First-principles data

PBEsol gives La2FeAlO6 (space group C2/m, no. 12) ((001) biaxial strain, ε = +1%) a volume of 11.5 Å³ per atom.
LAK gives BaIrGa2 (space group P63/mmc, no. 194) (remark: doubtful: it includes the strain energy of another functional's geometry) an energy relative to the Cmcm structure of 2.42 meV/atom.
PBEsol gives Sc3Ti5N8 (space group R-3m, no. 166) (uniaxially strained by -2% along [1-100]) a volume of 9.8 Å³ per atom.
PBEsol predicts that MgNdNi2P2 (space group P-3m1, no. 164) has a density of states within about 0.2 eV of the Fermi level of 1.003 states/eV per atom, a spin polarisation near the Fermi level of 48.35 % and a largest spin moment on one atom of 3.077 μB.